Simulation summary

## B1 YP
PBEsol results
electronic density of states near the Fermi level (within about 0.2 eV): 0.115 states/eV per atom

## AlBNSb (Pmm2)
revPBE results
electronic density of states near the Fermi level (within about 0.2 eV): 0.262 states/eV per atom
mean carrier speed at the Fermi energy: 6.924 10⁵ m/s

## HfIn (Pm-3m)
PBEsol results
electronic density of states near the Fermi level (within about 0.2 eV): 1.261 states/eV per atom
mean carrier speed at the Fermi energy: 3.794 10⁵ m/s

## Y2PdInGe4 (P4/mmm), on the lattice of Y2PdInSn4
PBEsol results
electronic density of states near the Fermi level (within about 0.2 eV): 0.556 states/eV per atom

## Sn (P63/mmc)
LDA results
remark: doubtful
electronic density of states near the Fermi level (within about 0.2 eV): 0.035 states/eV per atom

## TaOsAuZn (P4mm), at 8 GPa
WC results
electronic density of states near the Fermi level (within about 0.2 eV): 0.656 states/eV per atom
mean carrier speed at the Fermi energy: 3.305 10⁵ m/s

## ordered RuGe0.5Si0.5 (P4/mmm)
WC results
electronic density of states near the Fermi level (within about 0.2 eV): 0.173 states/eV per atom

## PbSrRu2O6 (Fm-3m)
vdW-DF-cx results
electronic density of states near the Fermi level (within about 0.2 eV): 0.530 states/eV per atom
spin polarization near E_F: 13.05 %
maximum local spin moment: 1.086 μ_B

## Mg6LuSc (P-6m2)
PBEsol results
electronic density of states near the Fermi level (within about 0.2 eV): 0.871 states/eV per atom

## NbMoN2 (P-6m2), at 5 GPa
PBE results
electronic density of states near the Fermi level (within about 0.2 eV): 0.449 states/eV per atom
mean carrier speed at the Fermi energy: 4.858 10⁵ m/s

## RuFe (Cmmm)
LDA results
electronic density of states near the Fermi level (within about 0.2 eV): 1.376 states/eV per atom
mean carrier speed at the Fermi energy: 3.779 10⁵ m/s
spin polarization near E_F: -10.42 %
maximum local spin moment: 2.274 μ_B

## V2O5 (I4/mmm), at 5 GPa
r2SCAN results
electronic density of states near the Fermi level (within about 0.2 eV): 0.233 states/eV per atom

## Co2PdNiGe4 (Pm), +0.75% biaxial strain in the (001) plane
PBE results
electronic density of states near the Fermi level (within about 0.2 eV): 0.443 states/eV per atom
strain energy per atom: 0.988 meV per atom
mean biaxial stress (tension positive): 1.556 GPa

## Au3Cu3Sn2 (P-6m2)
revPBE+SOC results
electronic density of states near the Fermi level (within about 0.2 eV): 0.274 states/eV per atom

## NiPd (Pm-3m), at 1.5 GPa
PBEsol results
remark: doubtful
electronic density of states near the Fermi level (within about 0.2 eV): 1.500 states/eV per atom

## Pt2Si (Fm-3m)
PBEsol results
electronic density of states near the Fermi level (within about 0.2 eV): 0.550 states/eV per atom
mean carrier speed at the Fermi energy: 5.064 10⁵ m/s

## TiNiCuZn (P4mm)
PW91 results
electronic density of states near the Fermi level (within about 0.2 eV): 0.737 states/eV per atom
mean carrier speed at the Fermi energy: 3.050 10⁵ m/s

## PdNi2 (Immm)
WC results
electronic density of states near the Fermi level (within about 0.2 eV): 1.708 states/eV per atom
mean carrier speed at the Fermi energy: 2.320 10⁵ m/s
spin polarization near E_F: -82.61 %
maximum local spin moment: 0.771 μ_B

## HfZrTiN3 (P3m1), +1.5% biaxial strain in the (0001) plane
PBEsol results
electronic density of states near the Fermi level (within about 0.2 eV): 0.342 states/eV per atom
strain energy per atom: 6.656 meV per atom
mean biaxial stress (tension positive): 6.853 GPa

## Mo2Al (Fm-3m)
LDA results
electronic density of states near the Fermi level (within about 0.2 eV): 1.196 states/eV per atom
mean carrier speed at the Fermi energy: 3.518 10⁵ m/s

## CsCl-type CoFe, +3% uniaxial strain along [111], other dimensions held
WC results
electronic density of states near the Fermi level (within about 0.2 eV): 0.739 states/eV per atom
mean carrier speed at the Fermi energy: 3.764 10⁵ m/s
spin polarization near E_F: -58.08 %
maximum local spin moment: 2.762 μ_B
measured: unstrained CoFe (Pm-3m): ordered moment 2.9 μB (for Fe)

## Si3C (P-4m2)
GFN1-xTB (tight binding) results
electronic density of states near the Fermi level (within about 0.2 eV): 0.152 states/eV per atom
mean carrier speed at the Fermi energy: 2.570 10⁵ m/s

## NbMoSe3Te (P3m1)
PBE+D3(BJ) results
electronic density of states near the Fermi level (within about 0.2 eV): 0.682 states/eV per atom

## O3-NaTiO2
PBEsol results
electronic density of states near the Fermi level (within about 0.2 eV): 0.479 states/eV per atom
mean carrier speed at the Fermi energy: 3.239 10⁵ m/s

## TiMo3Ru4 (Cmmm), on the lattice of TiNb3Ru4
BLYP results
electronic density of states near the Fermi level (within about 0.2 eV): 0.739 states/eV per atom

## Pt
PBEsol results
electronic density of states near the Fermi level (within about 0.2 eV): 1.815 states/eV per atom
mean carrier speed at the Fermi energy: 4.265 10⁵ m/s

## In (Im-3m)
optB86b-vdW results
electronic density of states near the Fermi level (within about 0.2 eV): 0.489 states/eV per atom
elastic tensor component C11: 37.54 GPa
elastic tensor component C12: 38.61 GPa
elastic tensor component C44: 10.44 GPa

## MoSnS4, isolated sheet
LDA results
electronic density of states near the Fermi level (within about 0.2 eV): 0.404 states/eV per atom

## SiSI2 (C2/m)
optB86b-vdW results
electronic density of states near the Fermi level (within about 0.2 eV): 0.443 states/eV per atom

## NbMo2CN2 (P3m1)
r2SCAN results
electronic density of states near the Fermi level (within about 0.2 eV): 0.322 states/eV per atom

## Ca2RuNbO6 (P4/mmm), on the lattice of Sr2RuNbO6
PW91 results
electronic density of states near the Fermi level (within about 0.2 eV): 0.244 states/eV per atom
spin polarization near E_F: -55.28 %
maximum local spin moment: 0.860 μ_B

## Hf4Si3Ge (P2/m), at 10 GPa
LAK results
electronic density of states near the Fermi level (within about 0.2 eV): 0.355 states/eV per atom